Computed values

Ge(100)-(2×1), with one H on each dimer atom, reaction Ge-H* + Ge2H6 → Ge-GeH2(GeH3)* + H2, 1.28 nm² cell, gas at 10 Pa by transition-state theory on HSE06-D3(BJ)//r2SCAN+rVV10 (remark: not checked against measurements) => log10(k<sub>des</sub>/s⁻¹) of the gaseous product at 250 °C 11.4
amorphous In-Ga-Zn oxide (In:Ga:Zn = 2:1:2), defect-free by r2SCAN with semicore states (remark: such values missed their lab check; a learned potential made the glass) => mean size of the quadrupole coupling C_Q of ⁶⁷Zn (highest of 4 quenched samples) 24.8 MHz, scatter (1σ) of the mean size of the quadrupole coupling C_Q of ⁶⁷Zn (over 4 quenched samples) 1.8 MHz, mean size of the quadrupole coupling C_Q of ⁷¹Ga (mean over 4 quenched samples) 17.6 MHz, mean size of the quadrupole coupling C_Q of ⁷¹Ga (lowest of 4 quenched samples) 16.8 MHz, mean size of the quadrupole coupling C_Q of ⁷¹Ga (highest of 4 quenched samples) 18.7 MHz, scatter (1σ) of the mean size of the quadrupole coupling C_Q of ⁷¹Ga (over 4 quenched samples) 0.8 MHz
polar orthorhombic (Pca21) Hf0.5Zr0.5O2 with Ca on 6.25% of the cation sites and W on 6.25% of the cation sites, stress-free, one quasi-random Hf14Zr14Ca2W2O64 cell, uniform polarization reversal with oxygen crossing the cation planes, through Pbcm by LDA (remark: not checked against measurements) => activation barrier for ferroelectric switching 135.1 meV per formula unit, energy of the switched state relative to the initial state, with the dopant sites unchanged 0.6 meV per formula unit, P<sub>sp</sub> (half the switching charge along c) 67.1 μC/cm²
ytterbium-doped wurtzite GaN (4.17% of cation sites), stress-free, one quasi-random Ga46Yb2N48 cell, uniform polarization reversal through the layered hexagonal structure by r2SCAN+rVV10 (remark: not checked against measurements) => activation barrier for ferroelectric switching 454.2 meV per formula unit, energy of the switched state relative to the initial state, with the dopant sites unchanged 0.0 meV per formula unit, P<sub>sp</sub> (half the switching charge along c) 131.6 μC/cm²
lutetium-doped wurtzite Ga<sub>0.75</sub>Sc<sub>0.25</sub>N (4.17% of cation sites), stress-free, one quasi-random Ga34Sc12Lu2N48 cell, single domain by r2SCAN+rVV10 => frozen-ion piezoelectric stress coefficient e33 -0.86 C m⁻², internal-strain contribution to the piezoelectric constant e33 2.53 C m⁻², clamped-ion elastic stiffness C33 369 GPa
F-substituted a-InGaZnO<sub>4</sub> (initially bare, 6.0 O nm⁻² replaced, 2 F for each), 1.16 nm² cell by r2SCAN+rVV10 (remark: from a provisional projection; one patch of a glass that a learned potential made) => mean F-Zn ICOHP (added F bonded to 1 Ga and 1 Zn) -1.09 eV, mean F-Zn bond order ICOBI (added F bonded to 1 Ga and 1 Zn) 0.13, mean F-Ga ICOHP (added F bonded to 1 Ga and 1 Zn) -5.75 eV, mean F-Ga bond order ICOBI (added F bonded to 1 Ga and 1 Zn) 0.50
Si<sub>0.5</sub>Ge<sub>0.5</sub>(100)-(2×1):F (one F per dimer atom), etch step (*GeF)(*Si)2SiF + HF(g) → (*GeF)(*Si)SiF2 + *SiH (HF breaking the Si-Si back bond), at the Si that starts bonded to F at 1.60, Si at 2.35, Si at 2.36 and Ge at 2.47 Å, whose 2.36 Å bond breaks, 1.22 nm² cell by r2SCAN+rVV10 (remark: one random arrangement of the alloy) => Δμ<sub>z</sub> per cell (TS − initial surface, z pointing out of the surface) 0.08 e Å, net charge on the reacting F atom at the transition state from Hirshfeld population analysis -0.04 e, net charge on the reacting H atom at the transition state from Hirshfeld population analysis 0.11 e, change in outward dipole moment per cell from the initial surface to the adsorbed products 0.01 e Å
trifluoroacetylacetone (enol) adsorbed on bare TiN(100), coverage 0.86 per nm², intact by rev-vdW-DF2 (remark: at best metastable, as a reacted form is lower in r2SCAN+rVV10) => shortest interfacial O-Ti bond, adsorbate O to substrate Ti 2.01 Å
β-Si3N4(0001) with 6.0 Si-H and 6.0 NH per nm², band of the antisymmetric Si-N stretch of NH bonded to two Si (mixed with the bend of SiH bonded to three N; bend of NH bonded to two Si; 9 modes per cell), 1.5 nm² cell by rev-vdW-DF2 (remark: such values missed their lab check in r2SCAN+rVV10) => intensity-weighted ⟨ν̃_harm⟩ 905 1/cm
polar orthorhombic Hf<sub>0.5</sub>Zr<sub>0.5</sub>O<sub>2</sub>(111) thin film (space group Pca2_1) with vanadium (111) top and bottom electrodes shorted together, 6 cation planes thick, ordered alloy, bcc V strained to fit the film, abrupt single-domain model, polarization counted from cubic fluorite, planes counted from the interface that the polarization points away from by r2SCAN+rVV10 (remark: not checked against measurements; an electrode reconstructed) => cation–anion polar displacement along the film normal in cation plane 1 0.18 Å, cation–anion polar displacement along the film normal in cation plane 2 0.18 Å, cation–anion polar displacement along the film normal in cation plane 3 0.18 Å, cation–anion polar displacement along the film normal in cation plane 4 0.18 Å, cation–anion polar displacement along the film normal in cation plane 5 0.17 Å, cation–anion polar displacement along the film normal in cation plane 6 0.17 Å
the gas-phase reaction InMe2(dmp) + HF → InMe2F + NMe2Pr, dmp: 3-dimethylaminopropyl by transition-state theory on PBE0-D3(BJ) (remark: not checked against measurements; the barrier from the reactants' complex may be much higher) => log10(k<sub>obs</sub>/s⁻¹) under pseudo-first-order conditions, 100 Pa co-reactant, 200 °C 0.6, log10(k<sub>obs</sub>/s⁻¹) under pseudo-first-order conditions, 100 Pa co-reactant, 300 °C 0.9, log10(k<sub>obs</sub>/s⁻¹) under pseudo-first-order conditions, 100 Pa co-reactant, 400 °C 1.2
polar orthorhombic (Pca21) Hf0.5Zr0.5O2 with Ca on 6.25% of the cation sites and compensating vacancies on 3.12% of the O sites, (111) film at 0% biaxial strain, one quasi-random Hf15Zr15Ca2O62 cell by r²SCAN (remark: not checked against measurements) => unit-cell dimension a 5.267 Å, unit-cell dimension along the b axis 5.059 Å, c 5.122 Å
the aqueous reaction H3PO4 + Sb(OH)2(OSb(OH)2) → P(O)(OH)2(OSb(OH)2) + Sb(OH)3, undissociated molecules at 1 mol/L in pure water, no explicit solvent by ωB97M-V/C-PCM//B3LYP-D4 (remark: checked against only a few measurements) => ΔG of reaction (25 °C) -6.6 kJ mol⁻¹
hydroxylated α-Al2O3(0001), with 15.3 bridging OH per nm², gain peak (mostly the O-H stretch of weakly hydrogen-bonded OH bonded to two Al; the higher in wavenumber of 2 such) in the infrared difference spectrum (after less before, reacting groups only, field normal to the surface, 20 cm-1 line width) of the step O-H* + MoOCl4 → O-MoOCl3* + HCl, 1.4 nm² cell by r2SCAN+rVV10 (remark: not checked against measurements; the product may have lower forms) => increase in infrared intensity per cell (equivalent single line of the same height) 110 km/mol
gas-phase reaction SnH3(iPr) → SnH3 + iPr by ωB97M(2)//PBE0-D3(BJ) => bond dissociation enthalpy at 298 K 261.6 kJ mol⁻¹
CH<sub>2</sub>NH<sub>2</sub>_ads → CH<sub>2</sub>NH_ads + H_ads on silicon-terminated tetragonal WSi<sub>2</sub>(112) by r2SCAN+rVV10//rev-vdW-DF2 (remark: not checked against measurements) => reaction energy relative to isolated adsorbed species, without coadsorbate interactions -0.40 eV
Ru(0001) (clean surface), reaction Hf(NEtMe)4 → C12H31HfN4* + H* (by C-H scission; Hf(NEtMe)4 = tetrakis(ethylmethylamido)hafnium) at a full inhibitor layer of 3-hexyne (bound by hexyne → C6H9* + ½ H2; 3.2 per nm²), 1.57 nm² cell, gas at 10 Pa by transition-state theory on rev-vdW-DF2//r2SCAN+rVV10 (remark: not checked against measurements; assumes that the H is carried off; with estimated vibrations) => log10 of the site-normalised net rate (s⁻¹) at 150 °C, parallel reactions not considered -22.7, log10 of the site-normalised net rate (s⁻¹) at 250 °C, parallel reactions not considered -19.7, log10 of the site-normalised net rate (s⁻¹) at 350 °C, parallel reactions not considered -17.6
Mo(110) (clean surface), reaction MoCl5 → MoCl5* (between the inhibitors) at a full inhibitor layer of butanal (bound by butanal → C4H7O* + ½ H2; 5.9 per nm²), 1.54 nm² cell by r2SCAN+rVV10 (remark: not checked against measurements; the inhibitors move aside, over an unknown barrier) => reaction energy with the products still adsorbed, referenced to the separated reactants -2.20 eV
hydroxylated (-111) surface of monoclinic ZrO<sub>2</sub>, with 4.5 bridging OH groups per nm², bis(ethylbenzene)molybdenum adsorbed, 1.33 nm² cell by transition-state theory on ωB97M-V//r2SCAN+rVV10 (remark: not checked against measurements) => activation energy for molecular desorption from the Arrhenius equation at 250 °C 1.21 eV, log10[k<sub>des</sub>,mol (s⁻¹)] at 150 °C 4.1, log10[k<sub>des</sub>,mol (s⁻¹)] at 250 °C 6.9, log10[k<sub>des</sub>,mol (s⁻¹)] at 350 °C 8.8, log10[k<sub>des</sub>,mol (s⁻¹)] at 450 °C 10.1
gaseous Ni(CO)3(NCMe), name: (acetonitrile)tricarbonylnickel by B2GP-PLYP-D3(BJ)//ωB97X-D3(BJ) (remark: not checked against measurements; the double hybrid and the other functionals disagree) => IE_v 9.29 eV, IP_ad 8.96 eV
aqueous-phase ligand exchange [Cu(C<sub>2</sub>H<sub>4</sub>NO<sub>2</sub>)(H<sub>2</sub>O)<sub>4</sub>]⁺ + C<sub>2</sub>H<sub>4</sub>NO<sub>2</sub>⁻ → [Cu(C<sub>2</sub>H<sub>4</sub>NO<sub>2</sub>)<sub>2</sub>(H<sub>2</sub>O)] + 3 H<sub>2</sub>O, ligand, in any protonation state: glycinate by r2SCAN-D4/SMD//B3LYP-D4 with no outer waters (remark: the same calculation in ωB97M-V/SMD missed its lab check; the method's mean absolute error on like measurements is 8.8 log units) => log K for binding at 25 °C 16.9
Ta-alloyed Al(111), with a top-layer Ta fraction of 0.25 by r2SCAN+rVV10 (remark: the added element's arrangement is assumed) => E<sub>vac</sub> − E<sub>F</sub> 4.2 eV
otherwise H-covered diamond(111), reaction CH3* → CH2* + H* (decomposition of an adsorbed fragment; the group's H moves to a surface C atom that is two bonds from its site) at two neighbouring top atoms (C-CH3 and bare C), 0.88 nm² cell by transition-state theory on HSE06-D3(BJ)//r2SCAN+rVV10 with a ωB97M-V cluster correction (remark: r2SCAN+rVV10 missed its lab check on barriers) => base-10 logarithm of the rate constant in s⁻¹ for crossing the activation barrier at 700 °C 6.6, base-10 logarithm of the rate constant in s⁻¹ for crossing the activation barrier at 900 °C 7.7, base-10 logarithm of the rate constant in s⁻¹ for crossing the activation barrier at 1100 °C 8.5
bixbyite indium(III) oxide, nitrogen-hydrogen pair (N<sub>O</sub>–H<sub>i</sub>), charge +1, spin 1/2, about C1 symmetry, nucleus: In with 5 O at 2.09 to 2.20 Å and 1 N at 2.55 Å, 2.55 Å from the atom with the most spin by DD-PBE0 on HSE06 geometries (remark: this charge is never the stable one) => NQCC of ¹¹⁵In -105 MHz, site spin magnetisation (Voronoi-cell integration) 0.013 electrons
Al silicate Al-O scission by H<sub>2</sub>PO<sub>4</sub>⁻ (Al(OH)<sub>2</sub>(H<sub>2</sub>O)-OSi(OH)<sub>3</sub> cluster, aqueous phase), 3 further explicit waters, etchant at 1 mol/L, a path on which the metal first binds the new group by r2SCAN-D4/SMD//B3LYP-D4 (remark: this method missed its lab check; the change with temperature is unreliable; the metal has fewer neighbors than in many solids, so may react far more easily than its film; the metal may hold too few waters; ωB97M-V's barriers on metals are below measured ones; forms with a further bridge, which can be much lower, were left out) => common logarithm of the transition-state theory (TST) rate per bond per second in 1 molar etchant at 80 °C 6.3, common logarithm of the transition-state theory (TST) rate per bond per second in 1 molar etchant at 160 °C 7.5
tetragonal (P42/nmc) Hf0.5Zr0.5O2 with Ga on 6.25% of the cation sites and compensating vacancies on 1.56% of the O sites, clamped to the polar phase's (111) plane at +3% biaxial strain, in its own lowest orientation, one quasi-random Hf15Zr15Ga2O63 cell by LDA (remark: not checked against measurements; the tetragonal cell is distorted, and is tetragonal only on average) => shortest pseudocubic lattice parameter 5.054 Å, intermediate pseudocubic lattice parameter 5.061 Å, longest pseudocubic lattice constant 5.181 Å
elementary step CH<sub>3</sub>CO* → CH<sub>3</sub>C* + O* at the Co/Si-terminated (110) surface of CoSi<sub>2</sub> by harmonic transition-state theory on rev-vdW-DF2 (remark: this method missed its lab check on barriers) => log10 k<sub>f</sub>(200 °C) in s⁻¹ 7.1, log10 k<sub>f</sub>(300 °C) in s⁻¹ 8.0, log10 k<sub>f</sub>(400 °C) in s⁻¹ 8.7, 300 °C reverse rate constant per site at unit coverages, log10(k/s⁻¹) -2.4
adsorbate-free c(4×4)β GaAs(001), reaction Al(CH3)3(g) → Al(CH3)2* + CH3* (dissociative adsorption) at the two atoms of one dimer (bare As and bare As), the dimer is the middle one of its block, 1.28 nm² cell by transition-state theory on RPBE//r2SCAN+rVV10 (remark: r2SCAN+rVV10 missed its lab check on barriers) => log10 r (r in s⁻¹ per free site), from the gas phase at 1 Torr and 400 °C -13.6, log10 r (r in s⁻¹ per free site), from the gas phase at 1 Torr and 550 °C -11.1, log10 r (r in s⁻¹ per free site), from the gas phase at 1 Torr and 700 °C -9.3
clean (110) surface of RuAl, Mo atom (in F5Mo; bonded to 5 F, and to Ru of the surface) of reacted MoF6 (split into F5Mo (on Al and Ru) and F (on Al and Ru)), coverage 1.00 per nm² by RPBE ΔSCF on r2SCAN+rVV10 geometries (remark: not checked against measurements; other products may be lower; less sure for a transition metal in a compound) => molybdenum 3d5/2 core-electron binding energy shift (ΔCEBE) from Mo bonded to 6 F in gaseous MoF<sub>6</sub>, after addition of the work function of the surface without adsorbate -8.43 eV
borophosphosilicate glass (Si<sub>28</sub>B<sub>6</sub>P<sub>4</sub>O<sub>75</sub>, B:P:Si = 3:2:14), one NO molecule, at one cell's lowest site, centred 3.1 Å from the nearest atom of the undisturbed glass, closest contact N to O 2.92 Å by PBE0-D3(BJ) on r2SCAN+rVV10 geometries (remark: not checked against measurements; the glass is a bond-switching model; the search can miss sites where the gas takes an electron or reacts) => E<sub>sol</sub> (vs. free gas, < 0 if bound) -0.29 eV
N on O's site in amorphous In-Ga-Zn oxide (In:Ga:Zn = 5:1:6), at an O site originally bonded to In at 1.99 Å, In at 2.19 Å, In at 2.20 Å, In at 2.24 Å, Fermi level at the conduction band minimum, against ½N2 and ½O2 by HSE (remark: a learned potential made the glass; not checked against measurements, and a related check on crystals missed; a single hole may be bound too weakly; one site in one model) => E<sub>f</sub> (q = 0) 4.83 eV
reaction SiF<sub>3</sub>Cl(g) → SiF<sub>2</sub>Cl(g) + F(g) by r2SCAN-D4//ωB97X-D3(BJ) (remark: not checked against measurements) => bond cleavage energy at 0 K 6.72 eV